Simulation summary

According to rev-vdW-DF2, the surface reaction H2O* + Cl* ⟶ HCl* + OH* on the Mo(111) slab (remark: this method missed its lab check; freeing the products takes more than this barrier; a lower minimum lies just before the saddle; only an estimate, as no saddle converged; a reactant or product has no intact minimum) has an activation barrier from the separately adsorbed reactants of 1.46 eV. At the a collision-limit estimate on r2SCAN-D4//PBE0-D3(BJ) level, the gas-phase reaction NbF → Nb + F (remark: not checked against measurements; spin-orbit coupling is treated only roughly) shows a log10 of an upper bound on the high-pressure rate constant in s⁻¹ (200 °C) of -46.9, a log10 of an upper bound on the high-pressure rate constant in s⁻¹ (300 °C) of -36.0 and a log10 of an upper bound on the high-pressure rate constant in s⁻¹ (400 °C) of -28.4. At the CCSD(T)//PBE0-D3(BJ) level, the gas-phase reaction SiEt3 → SiEt2 + Et shows a bond dissociation enthalpy at 298 K of 245.3 kJ/mol. According to transition-state theory on optB88-vdW//r2SCAN+rVV10, the reaction RuCp2 → C10H9Ru* + H* (by C-H scission, with the H going to the surface's N; RuCp2 = bis(cyclopentadienyl)ruthenium) at a full inhibitor layer of acetic acid (bound by AcOH → C2H3O2* + ½ H2; 5.6 per nm²) on bare (100) face of TiN (1.78 nm² slab cell, gas phase at 10 Pa) (remark: not checked against measurements; a higher saddle may lie on the way; a product has no bond to the surface, and might desorb; the product can fall back, so it assumes a further step that takes 1 s; with estimated vibrations) has a log10 of the net rate per site in s⁻¹, ignoring competing reactions (150 °C) of -39.1, a log10 of the net rate per site in s⁻¹, ignoring competing reactions (250 °C) of -34.0 and a log10 of the net rate per site in s⁻¹, ignoring competing reactions (350 °C) of -30.5. At the r2SCAN+rVV10 level, one Ne atom in regular-density glassy SiO2 (structure created by bond switching) (guest stationary in the most stable position of one cell, its centre 3.09 Å from the nearest atom of the empty glass, nearest guest–host pair Ne–O at 3.09 Å) (remark: the glass is a bond-switching model) shows a harmonic wavenumber of the guest with the glass held still (highest mode) of 60 cm-1 and a harmonic wavenumber of the guest with the glass held still (2nd highest mode) of 40 cm-1. At the ωB97X-D3(BJ) level, the transition state of the gas-phase reaction Si(CH3)3(N(CH3)2) + Si(OCH3)(OSiH3)3 → Si(CH3)3(OSi(OSiH3)3) + N(CH3)3 (singlet path; second reactant: a molecular model of a methoxy group; surface modeled: silica) shows a magnitude of the imaginary frequency of 669 cm-1 and a total Hirshfeld charge on the first reactant's atoms of 0.18 e. At the ωB97M-V/C-PCM//B3LYP-D4 level, the aqueous cleavage of the Al-F bond of [AlF(H2O)4-F]⁺ by F⁻ (with 3 extra explicit water molecules and 1 M etchant, route where the new group first attaches to the metal) (remark: this method missed its lab check; ωB97M-V's barriers on metals are below measured ones) shows a Gibbs energy barrier at 25 °C (largest rise from the reactants or any minimum reached first) of 70.9 kJ/mol and a log10 of the Eyring rate per bond in s⁻¹ (25 °C, 1 mol/L of etchant) of 0.4. According to PBE0-D3(BJ)//ωB97X-D3(BJ), an intermediate of the gas-phase oxidative addition Rh(MeCp) + H2 → RhH2(MeCp) (total spin 1, having the pre-existing bonds as well as the new ones) (remark: not checked against measurements) has an enthalpy at 298 K relative to the separated reactants of -82.6 kJ/mol.